Calculated properties

Compound; Space group; Case; Functional; Volume strain ε_V [%]
InGaSb₂; P3m1, no. 156; at 2 GPa; GGA-PBE; -4.457
ZrMn4Al8; I4/mmm; at 8 GPa; r²SCAN; -4.496
kesterite CZTSe; -; at 0.5 GPa; GGA-PBE; -0.866
PbZnS2; R-3m; at 6 GPa; GGA-PBE; -7.315
SnMgO₂; P4mm, no. 99; at 2 GPa; r2SCAN+D3(BJ); -7.265
Hf₃Nb₂C₅; R3̄m, no. 166; at 2.5 GPa; r²SCAN; -0.896
AlB₃N₃As; P3m1, no. 156; at 1 GPa; r2SCAN+D3(BJ); -2.043
In₂PI; P3m1, no. 156; at 4.5 GPa; PBE+D3(BJ); -11.45
GeBiSbSe4; I-4m2; at 3 GPa; GGA-PBEsol; -4.679
In₂PSb; R3m, no. 160; at 1 GPa; GGA-PBEsol; -1.792
H2ZrTeO6; R-3; at 4 GPa; r²SCAN; -1.722
4H-silicon carbide; -; at 2.5 GPa; GGA-PBEsol; -1.097
SnWO₅; I4mm, no. 107; at 6 GPa; GGA-PBE; -5.439
Mo₄S₇Se; P3m1, no. 156; at 1 GPa; PBE+D3(BJ); -1.816
RbGeBr2I; P4/mmm; at 4 GPa; GGA-PBE; -13.13
Co₈Ge₅Si₃; R3, no. 146; at 6 GPa; GGA-PBE; -3.045
LiMn₃Fe₂O₈; R3m, no. 160; at 6 GPa; GGA-PBEsol; -2.925
SrLa₂Sn₃O₉; P3̄m1, no. 164; at 2.5 GPa; GGA-PBEsol; -2.452
RuCo₃Si₈; R3̄m, no. 166; at 4 GPa; r²SCAN; -1.936
HfTaSnS₆; P3m1, no. 156; at 3 GPa; PBE+D3(BJ); -6.277
Ti₂Si₃C₅; P3m1, no. 156; at 10 GPa; GGA-PBEsol; -4.536
PbZnTe₂; I4/mcm, no. 140; at 2 GPa; GGA-PBEsol; -3.765
Hg2SeTe; R-3m; at 1 GPa; GGA-PBE; -1.846
TaMoP₂Cl₂; P6̄m2, no. 187; at 2 GPa; PBE+D3(BJ); -2.932
matlockite-type BaFCl; -; at 0.5 GPa; r²SCAN; -1.014
CdHgSe₂; P4̄m2, no. 115; at 1 GPa; DFT-LDA; -1.638
TaSbO₅; I4mm, no. 107; at 2.5 GPa; GGA-PBE; -2.096
3R-molybdenum disulfide; -; at 2 GPa; PBE+D3(BJ); -3.438
CdSn₂ZnO₄; P4mm, no. 99; at 3 GPa; PBE+D3(BJ); -7.476
La₂TiRuO₆; P4/mmm, no. 123; at 2 GPa; r²SCAN; -0.958
Li₆CSe; P6̄m2, no. 187; at 9 GPa; r²SCAN; -15.17
Al₃PAsSb; P3m1, no. 156; at 2 GPa; GGA-PBE; -2.925